DFT results

Within PET-MAD corrected by r2SCAN, by classical dynamics, TlCdZrF₇ [No. 63] (remark: an upper limit) is found to have a log₁₀ F tracer diffusivity (or upper bound) in the defect-free crystal at 800 K from MD with a DFT-corrected potential of -6.22 cm²/s and a base-10 logarithm of the partial ionic conductivity of fluorine at 800 K with no defects introduced (value or upper bound) of -1.54 log₁₀ of S/cm. SrPbSnF₆ [No. 63] (element: F, temperature: 800, vacancies: 0) was studied in PET-MAD corrected by r2SCAN+rVV10, by classical dynamics, where its log₁₀ F tracer diffusivity (or upper bound) in the defect-free crystal at 800 K from MD with a DFT-corrected potential equals -4.86 cm²/s, its base-10 logarithm of the partial ionic conductivity of fluorine at 800 K with no defects introduced (value or upper bound) equals 0.43 log₁₀ of S/cm and its Arrhenius activation energy of fluorine diffusivity in the pristine bulk crystal from MD simulations using a DFT-corrected machine-learning potential equals 0.26 eV.